Calculated properties

Task: estimate the r²SCAN result for the 193Ir Mössbauer spectrum of HfNb4Ir5 (space group P4/mmm).
Answer: mean isomer shift against Ir metal 1.09 mm/s

Q: What does r²SCAN give for the 193Ir Mössbauer spectrum of MnIr5Al4 (space group P4/mmm)?
A: The mean isomer shift against Ir metal is -0.42 mm/s.